Q: What does a calculation of effective masses (r²SCAN on HSE06's structure, without spin-orbit coupling) give for zircon-type LuVO4 (I41/amd)?
A: The electron density-of-states effective mass is 1.19 mₑ, the DOS effective mass md* for holes is 7.21 mₑ, the mean hole effective mass mh* is 5.64 mₑ, the minimum interband spacing to the next-higher band over near-edge electron states is 0.51 eV, the lightest principal electron mass is 0.99 mₑ and the heaviest principal electron mass is 1.37 mₑ.

Task: estimate the a calculation of effective masses (r²SCAN on HSE06's structure, without spin-orbit coupling) result for ordered Ga0.25Al0.75N (Pm).
Answer: electron density-of-states effective mass 0.29 mₑ, DOS effective mass md* for holes 2.66 mₑ, mean hole effective mass mh* 1.68 mₑ, minimum interband spacing to the next-higher band over near-edge electron states 1.93 eV, lightest principal electron mass 0.29 mₑ and heaviest principal electron mass 0.31 mₑ

Q: What does r²SCAN+rVV10 give for In2S3 (R-3c)?
A: The electron density-of-states effective mass is 0.11 mₑ, the DOS effective mass md* for holes is 3.34 mₑ, the minimum interband spacing to the next-higher band over near-edge electron states is 1.54 eV, the lightest principal electron mass is 0.11 mₑ, the heaviest principal electron mass is 0.11 mₑ and the energy separation between the CBM and the opposite-spin conduction band edge is 0.00 eV.

Task: estimate the r²SCAN+rVV10 result for In7Te10 (R32).
Answer: electron density-of-states effective mass 1.25 mₑ, DOS effective mass md* for holes 5.47 mₑ, minimum interband spacing to the next-higher band over near-edge electron states 0.02 eV, lightest principal electron mass 0.54 mₑ, heaviest principal electron mass 1.30 mₑ and energy separation between the CBM and the opposite-spin conduction band edge 0.00 eV

Task: estimate the r2SCAN result for Ga27As25N2 (P1).
Answer: electron density-of-states effective mass 0.05 mₑ, DOS effective mass md* for holes 0.59 mₑ, minimum interband spacing to the next-higher band over near-edge electron states 1.08 eV, lightest principal electron mass 0.06 mₑ, heaviest principal electron mass 0.06 mₑ and energy separation between the CBM and the opposite-spin conduction band edge 0.00 eV

Task: estimate the a calculation of effective masses (r²SCAN on HSE06's structure, without spin-orbit coupling) result for Ba7Mo4O19 (C2/m).
Answer: electron density-of-states effective mass 3.45 mₑ, DOS effective mass md* for holes 12.46 mₑ, mean hole effective mass mh* 10.35 mₑ, minimum interband spacing to the next-higher band over near-edge electron states 0.02 eV, lightest principal electron mass 0.74 mₑ and heaviest principal electron mass 25.57 mₑ

Q: What does r²SCAN+rVV10, without spin-orbit coupling, at 300 K give for Ca3SnTe4 (R-3m)?
A: The electron density-of-states effective mass is 1.18 mₑ and the DOS effective mass md* for holes is 0.60 mₑ.

Q: What does r²SCAN+rVV10 give for Sr3GeO5 (I4cm)?
A: The electron density-of-states effective mass is 0.41 mₑ, the DOS effective mass md* for holes is 11.30 mₑ, the minimum interband spacing to the next-higher band over near-edge electron states is 1.56 eV, the lightest principal electron mass is 0.39 mₑ, the heaviest principal electron mass is 0.44 mₑ and the energy separation between the CBM and the opposite-spin conduction band edge is 0.00 eV.

Task: estimate the r2SCAN result for Sc3Ga5O12 (Ia-3d).
Answer: electron density-of-states effective mass 0.77 mₑ, DOS effective mass md* for holes 8.24 mₑ, minimum interband spacing to the next-higher band over near-edge electron states 0.16 eV, lightest principal electron mass 0.89 mₑ, heaviest principal electron mass 0.89 mₑ and energy separation between the CBM and the opposite-spin conduction band edge 0.00 eV

Q: What does r2SCAN give for Mg(OH)F (Pnma)?
A: The electron density-of-states effective mass is 0.49 mₑ, the DOS effective mass md* for holes is 5.66 mₑ, the minimum interband spacing to the next-higher band over near-edge electron states is 1.52 eV, the lightest principal electron mass is 0.49 mₑ, the heaviest principal electron mass is 0.50 mₑ and the energy separation between the CBM and the opposite-spin conduction band edge is 0.00 eV.

Q: What does a calculation of effective masses (r²SCAN on HSE06's structure, without spin-orbit coupling) give for Pb4ZrTi3O12 (I4mm)?
A: The electron density-of-states effective mass is 3.69 mₑ, the DOS effective mass md* for holes is 1.04 mₑ, the mean hole effective mass mh* is 0.62 mₑ, the minimum interband spacing to the next-higher band over near-edge electron states is 0.42 eV, the lightest principal electron mass is 0.80 mₑ and the energy separation between the CBM and the opposite-spin conduction band edge is 0.00 eV.

Task: estimate the a calculation of effective masses (r²SCAN on HSE06's structure, without spin-orbit coupling) result for K2MgSiTe4 (I-42m).
Answer: electron density-of-states effective mass 0.43 mₑ, DOS effective mass md* for holes 1.19 mₑ, mean hole effective mass mh* 1.01 mₑ, minimum interband spacing to the next-higher band over near-edge electron states 1.91 eV, lightest principal electron mass 0.43 mₑ and heaviest principal electron mass 0.46 mₑ

Task: estimate the a calculation of effective masses (r²SCAN on HSE06's structure, without spin-orbit coupling) result for ordered Cd0.25Zn0.75Te (P-43m).
Answer: electron density-of-states effective mass 0.11 mₑ, DOS effective mass md* for holes 1.73 mₑ, mean hole effective mass mh* 0.57 mₑ, minimum interband spacing to the next-higher band over near-edge electron states 0.99 eV, lightest principal electron mass 0.12 mₑ and heaviest principal electron mass 0.12 mₑ

Q: What does r²SCAN+rVV10, without spin-orbit coupling, at 300 K give for Bi2TiO5 (Cmc21)?
A: The electron density-of-states effective mass is 0.67 mₑ and the DOS effective mass md* for holes is 2.23 mₑ.

Q: What does a calculation of effective masses (r²SCAN on HSE06's structure, without spin-orbit coupling) give for BiScO4 (P2/c)?
A: The electron density-of-states effective mass is 0.45 mₑ, the DOS effective mass md* for holes is 5.58 mₑ, the mean hole effective mass mh* is 3.07 mₑ, the minimum interband spacing to the next-higher band over near-edge electron states is 1.49 eV, the lightest principal electron mass is 0.37 mₑ and the heaviest principal electron mass is 0.77 mₑ.

Task: estimate the r²SCAN+rVV10 result for BaCdGeSe4 (Ama2).
Answer: electron density-of-states effective mass 0.47 mₑ, DOS effective mass md* for holes 1.35 mₑ, minimum interband spacing to the next-higher band over near-edge electron states 0.73 eV, lightest principal electron mass 0.45 mₑ, heaviest principal electron mass 0.52 mₑ and energy separation between the CBM and the opposite-spin conduction band edge 0.00 eV

Task: estimate the r²SCAN, without spin-orbit coupling, at 300 K result for beta-Ag3VO4.
Answer: electron density-of-states effective mass 0.68 mₑ and DOS effective mass md* for holes 4.43 mₑ

Q: What does r²SCAN, without spin-orbit coupling, at 300 K give for SrBi2O6 (P-31m)?
A: The electron density-of-states effective mass is 0.43 mₑ and the DOS effective mass md* for holes is 8.60 mₑ.

Task: estimate the a calculation of effective masses (r²SCAN on HSE06's structure, without spin-orbit coupling) result for Bi14MoO24 (P1).
Answer: electron density-of-states effective mass 1.42 mₑ, DOS effective mass md* for holes 8.12 mₑ, mean hole effective mass mh* 8.23 mₑ, minimum interband spacing to the next-higher band over near-edge electron states 0.18 eV, lightest principal electron mass 0.79 mₑ and heaviest principal electron mass 2.18 mₑ

Q: What does r2SCAN give for Bi2MgO5 (Pbca)?
A: The electron density-of-states effective mass is 0.45 mₑ, the DOS effective mass md* for holes is 7.70 mₑ, the minimum interband spacing to the next-higher band over near-edge electron states is 0.27 eV, the lightest principal electron mass is 0.43 mₑ, the heaviest principal electron mass is 0.51 mₑ and the energy separation between the CBM and the opposite-spin conduction band edge is 0.00 eV.

Q: What does a calculation of effective masses (r²SCAN on HSE06's structure, without spin-orbit coupling) give for ordered Ga0.5Al0.5Cl2 (P21/c)?
A: The electron density-of-states effective mass is 2.62 mₑ, the DOS effective mass md* for holes is 13.17 mₑ, the mean hole effective mass mh* is 11.27 mₑ, the minimum interband spacing to the next-higher band over near-edge electron states is 0.00 eV, the lightest principal electron mass is 1.03 mₑ and the heaviest principal electron mass is 2.84 mₑ.

Q: What does a calculation of effective masses (r²SCAN on HSE06's structure, without spin-orbit coupling) give for AlSiCN (P3m1)?
A: The electron density-of-states effective mass is 1.19 mₑ, the DOS effective mass md* for holes is 2.23 mₑ, the mean hole effective mass mh* is 1.07 mₑ, the minimum interband spacing to the next-higher band over near-edge electron states is 0.81 eV, the lightest principal electron mass is 0.45 mₑ and the heaviest principal electron mass is 0.47 mₑ.

Q: What does a calculation of effective masses (r²SCAN on HSE06's structure, without spin-orbit coupling) give for MgBe2Se3 (Cc)?
A: The electron density-of-states effective mass is 0.39 mₑ, the DOS effective mass md* for holes is 1.43 mₑ, the mean hole effective mass mh* is 0.78 mₑ, the minimum interband spacing to the next-higher band over near-edge electron states is 1.49 eV, the lightest principal electron mass is 0.31 mₑ and the heaviest principal electron mass is 0.57 mₑ.

Task: estimate the a calculation of effective masses (r²SCAN on HSE06's structure, without spin-orbit coupling) result for GaAl2N3 (Cmc21).
Answer: electron density-of-states effective mass 0.29 mₑ, DOS effective mass md* for holes 1.64 mₑ, mean hole effective mass mh* 1.14 mₑ, minimum interband spacing to the next-higher band over near-edge electron states 1.64 eV, lightest principal electron mass 0.29 mₑ and heaviest principal electron mass 0.30 mₑ

Task: estimate the r²SCAN+rVV10 result for ScInSe3 (Cmc21).
Answer: electron density-of-states effective mass 2.21 mₑ, DOS effective mass md* for holes 1.26 mₑ, minimum interband spacing to the next-higher band over near-edge electron states 0.00 eV, lightest principal electron mass 0.25 mₑ, energy separation between the CBM and the opposite-spin conduction band edge 0.00 eV and interband spacing to the next-higher band at the electron band edge 0.00 eV

Q: What does r2SCAN give for Mg2GeSiN4 (I-4)?
A: The electron density-of-states effective mass is 0.41 mₑ, the DOS effective mass md* for holes is 5.29 mₑ, the minimum interband spacing to the next-higher band over near-edge electron states is 0.04 eV, the lightest principal electron mass is 0.34 mₑ, the heaviest principal electron mass is 0.47 mₑ and the energy separation between the CBM and the opposite-spin conduction band edge is 0.00 eV.

Task: estimate the r²SCAN, without spin-orbit coupling, at 300 K result for Bi3W2SbO12 (P1).
Answer: electron density-of-states effective mass 3.22 mₑ and DOS effective mass md* for holes 5.24 mₑ

Q: What does a calculation of effective masses (r²SCAN on HSE06's structure, without spin-orbit coupling) give for AlNbO4 (Cmmm)?
A: The electron density-of-states effective mass is 1.20 mₑ, the DOS effective mass md* for holes is 1.67 mₑ, the mean hole effective mass mh* is 1.70 mₑ, the minimum interband spacing to the next-higher band over near-edge electron states is 1.65 eV, the lightest principal electron mass is 0.52 mₑ and the heaviest principal electron mass is 2.38 mₑ.

Task: estimate the r2SCAN result for CaHfS3 (Pnma).
Answer: electron density-of-states effective mass 0.67 mₑ, DOS effective mass md* for holes 0.58 mₑ, minimum interband spacing to the next-higher band over near-edge electron states 0.00 eV, lightest principal electron mass 0.46 mₑ, heaviest principal electron mass 0.66 mₑ and energy separation between the CBM and the opposite-spin conduction band edge 0.00 eV

Q: What does a calculation of effective masses (r²SCAN on HSE06's structure, without spin-orbit coupling) give for HfGeO4 (I41/a)?
A: The electron density-of-states effective mass is 2.62 mₑ, the DOS effective mass md* for holes is 9.76 mₑ, the mean hole effective mass mh* is 3.29 mₑ, the minimum interband spacing to the next-higher band over near-edge electron states is 0.61 eV, the lightest principal electron mass is 0.70 mₑ and the heaviest principal electron mass is 2.30 mₑ.

Q: What does r2SCAN give for HgAs2O6 (P-31m)?
A: The electron density-of-states effective mass is 0.23 mₑ, the DOS effective mass md* for holes is 6.98 mₑ, the minimum interband spacing to the next-higher band over near-edge electron states is 3.98 eV, the lightest principal electron mass is 0.23 mₑ, the heaviest principal electron mass is 0.24 mₑ and the energy separation between the CBM and the opposite-spin conduction band edge is 0.00 eV.

Q: What does a calculation of effective masses (r²SCAN on HSE06's structure, without spin-orbit coupling) give for Cd8Se7S (F-43m)?
A: The electron density-of-states effective mass is 0.10 mₑ, the DOS effective mass md* for holes is 2.17 mₑ, the mean hole effective mass mh* is 0.79 mₑ, the minimum interband spacing to the next-higher band over near-edge electron states is 1.66 eV, the lightest principal electron mass is 0.11 mₑ and the heaviest principal electron mass is 0.11 mₑ.